compound, symmetry, method, result
F6 Mg1 Ti1, "R3̄, rhombohedral", r2SCAN+SOC, spin-splitting energy ΔE (VB) 0.00 meV; valence-band spin-splitting coefficient α 0.00 eV Å; energy separation of the spin-split conduction bands 0.00 meV; spin-splitting parameter α of the conduction band 0.00 eV Å
N1 Sb1 Sr4 Te1, "Cmcm, orthorhombic", r2SCAN+SOC, spin-splitting energy ΔE (VB) 0.00 meV; valence-band spin-splitting coefficient α 0.00 eV Å; energy separation of the spin-split conduction bands 0.00 meV; spin-splitting parameter α of the conduction band 0.00 eV Å
low-temperature Li₃AsO₄, -, r2SCAN+SOC, spin-splitting energy ΔE (VB) 0.00 meV; energy separation of the spin-split conduction bands 0.00 meV
I1 Li1 O4, "P2₁/c, monoclinic", r2SCAN+SOC, spin-splitting energy ΔE (VB) 0.00 meV; valence-band spin-splitting coefficient α 0.00 eV Å; energy separation of the spin-split conduction bands 0.00 meV; spin-splitting parameter α of the conduction band 0.00 eV Å
Ba1 Mg1 Si1, "Pnma, orthorhombic", r2SCAN+SOC, spin-splitting energy ΔE (VB) 0.00 meV; valence-band spin-splitting coefficient α 0.00 eV Å; energy separation of the spin-split conduction bands 0.00 meV; spin-splitting parameter α of the conduction band 0.00 eV Å
K2 O7 P2 Sn1, "P2₁/c, monoclinic", r2SCAN+SOC, spin-splitting energy ΔE (VB) 0.00 meV; valence-band spin-splitting coefficient α 0.00 eV Å; energy separation of the spin-split conduction bands 0.00 meV; spin-splitting parameter α of the conduction band 0.00 eV Å
K2 O4 Pb1 Sr1, "P2/m, monoclinic", r2SCAN+SOC, spin-splitting energy ΔE (VB) 0.00 meV; valence-band spin-splitting coefficient α 0.00 eV Å; energy separation of the spin-split conduction bands 0.00 meV; spin-splitting parameter α of the conduction band 0.00 eV Å
SrNbO2N, P4mm, r2SCAN+SOC, spin-splitting energy ΔE (VB) 25 meV; energy separation of the spin-split conduction bands 0.00 meV